First-principles data

Calculations on an O vacancy close to the o-HfO2(100)/a-Al2O3 heterointerface (0.1 Å into the amorphous Al2O3 from interface 2, at a site bonded to 2 Al + 2 Hf, Fermi level at the VBM of orthorhombic HfO2, against O2 molecules) with HISS (remark: one site in one model; not checked against measurements) yield a formation energy (q = +1) of 1.47 eV, a formation energy (q = 0) of 6.29 eV, a formation energy (q = -1) of 12.40 eV and a formation energy (q = -2) of 18.60 eV. Calculations on CH2 adsorbed on Ir(111) precovered with 2.9 PF3 per nm² (1.03 nm² cell) with r2SCAN+rVV10//rev-vdW-DF2 (remark: the same calculation in rev-vdW-DF2 missed its lab check on clean surfaces; an adsorbed state may be short-lived) yield a formation energy relative to CH4(g) and H2(g) of 0.65 eV and an E_ads − E_ads(clean surface), positive if weaker of 0.01 eV. Calculations on atomic Si adsorbed on Ni/Si-terminated NiSi(111) precovered with 2.6 Si per nm² (supercell area of 1.16 nm²) with r2SCAN+rVV10//rev-vdW-DF2 (remark: the same calculation in rev-vdW-DF2 missed its lab check on clean surfaces) yield a formation energy relative to SiH4(g) and H2(g) of 0.36 eV and an E_ads − E_ads(clean surface), positive if weaker of 1.15 eV. With rev-vdW-DF2, we obtain for Al(CH3)2 adsorbed on Al/Ir-terminated IrAl(110) precovered with 2.9 PF3 per nm² (1.02 nm² cell) (remark: this method missed its lab check on clean surfaces; a bond is so stretched that an adsorbate may be little more than its pieces) a formation energy (reference species: Al(s), CH4(g), H2(g)) of -0.43 eV and an E_ads − E_ads(clean surface), positive if weaker of 0.05 eV. With HSE06, we obtain for O_i near the amorphous SiO2/amorphous InGaZnO4 interface, model 2 (6.3 Å into the amorphous InGaZnO4 from interface 2, bonded to 1 Ga + 1 In + 1 Zn at charge +2, bonded to 1 Ga + 1 In + 1 Zn at charge -2, Fermi level at the VBM of amorphous InGaZnO4, against O2 molecules) (remark: one site in one model; not checked against measurements) a formation energy (q = +2) of -0.80 eV and a formation energy (q = +1) of 0.05 eV. Calculations on Al(iPr-amd) adsorbed on Al/Cu-terminated η2-CuAl(001) (axes b < c < a) (iPr-amd: N,N'-diisopropylacetamidinate) with RPBE//rev-vdW-DF2 (remark: the same calculation in rev-vdW-DF2 missed its lab check) yield a ΔE_form (ref. Al(s), CH4(g), NH3(g), H2(g)) of 8.22 eV. Calculations on O interstitial in amorphous In-Ga-Zn-O (In:Ga:Zn = 1:4:1) (site where it relaxes to a peroxide ion at charge 0, O bonded to Ga (1.92, 1.95 Å) and its partner O to Ga (2.03 Å), Zn (2.06 Å), EF at the conduction band bottom, against ½O2) with r²SCAN (remark: a learned potential made the glass; not checked against measurements, and a related check on crystals missed; a single hole may be bound too weakly; one site in one model; includes a lasting rearrangement of the glass) yield a defect formation energy, q = -1 of -0.13 eV. With RPBE//rev-vdW-DF2, we obtain for O adatom on Al/Rh-terminated RhAl(110) with 6.9 Al(CH3) per nm² preadsorbed (supercell area of 1.01 nm²) (remark: the same calculation in rev-vdW-DF2 missed its lab check on clean surfaces; an adsorbed state may be short-lived) a formation energy relative to H2O(g) and H2(g) of 1.12 eV and an E_ads − E_ads(clean surface), positive if weaker of 1.24 eV. Calculations on RhCl adsorbed on Si-terminated RhSi(011) (MnP type, axes b < a < c) carrying 7.6 preadsorbed Cl per nm² (supercell area of 1.58 nm²) with optB88-vdW//rev-vdW-DF2 (remark: the same calculation in rev-vdW-DF2 missed its lab check on clean surfaces; the surface itself rearranges; the layer rearranges into a higher form than its reference, and a lower one may exist) yield a formation energy (reference species: Rh(s), HCl(g), H2(g)) of 0.14 eV. With HSE06, we obtain for a Ge vacancy near the interface of HfO2/SiO2 on Si0.5Ge0.5(001) pseudomorphically strained to Si (1.7 Å into the Si0.5Ge0.5 from interface 1, the upper (001) face of Si0.5Ge0.5 against SiO2, at a site bonded to 4 Si, Fermi level at the VBM of Si0.5Ge0.5, against Ge) (remark: one site in one model; includes a wider rearrangement of the stack; not checked against measurements) a formation energy (q = 0) of 3.09 eV and a formation energy (q = -1) of 3.33 eV. With HISS, we obtain for Ga vacancy near the pseudomorphic Al0.5Ga0.5N/GaN(0001) interface (4.2 Å into the GaN from interface 2, the N face, (000-1), of GaN against Al0.5Ga0.5N, at a site bonded to 4 N, Fermi level at the VBM of GaN, against α-Ga) (remark: one site in one model; the defect moves or rebonds away from this site; a hybrid's energy for a metal is a doubtful reference; not checked against measurements) a formation energy (q = +4) of 4.46 eV, a formation energy (q = +3) of 4.99 eV and a formation energy (q = +2) of 6.40 eV. Calculations on O at an interstitial site in amorphous Ga-Zn oxide (Ga:Zn = 1:2 at. ratio) (at a site where it rests at charge 0 as a peroxide ion, with O bonded to Ga at 1.97 Å, Zn at 2.29 Å, and O bonded to Zn at 2.05 Å, Ga at 2.11 Å, Zn at 2.21 Å, Fermi level at the conduction band minimum, against ½O2) with r²SCAN (remark: a learned potential made the glass; not checked against measurements, and a related check on crystals missed; one site in one model) yield a defect formation energy, q = 0 of 0.37 eV and a defect formation energy, q = -2 of -1.37 eV. With HISS, we obtain for the N-for-O substitution in amorphous Ga-Zn oxide with 5 Ga to every 1 Zn (site mean, EF set to the CBM, μ values = ½E(N2) and ½E(O2)) (remark: a learned potential made the glass; not checked against measurements, and a related check on crystals missed) a defect formation energy, q = +1 of 6.91 eV and a defect formation energy, q = -1 of 2.86 eV. Calculations on SiH3SiH2 on Mo(321) with 10.8 preadsorbed F atoms per nm² (supercell area of 1.11 nm²) with rev-vdW-DF2 (remark: this method missed its lab check on clean surfaces; an adsorbed state may be short-lived) yield a formation energy relative to SiH4(g) and H2(g) of -0.92 eV. Calculations on Zn(C2H5)2Cl adsorbed on the W(110) surface with r2SCAN+rVV10//rev-vdW-DF2 (remark: the same calculation in rev-vdW-DF2 missed its lab check; a bond is so stretched that an adsorbate may be little more than its pieces; some starts fell apart, so it may be short-lived) yield a ΔE_form (ref. Zn(s), CH4(g), HCl(g), H2(g)) of 1.76 eV. With DD-PBE0, we obtain for F at an interstitial site in amorphous Ga-Zn oxide (Ga:Zn = 2:1 at. ratio) (at a site where it rests at charge -1 as a fluoride ion, with F bonded to Ga at 1.84 Å, Fermi level at the conduction band minimum, against ½F2) (remark: a learned potential made the glass; not checked against measurements; one site in one model) a defect formation energy, q = -1 of -3.85 eV.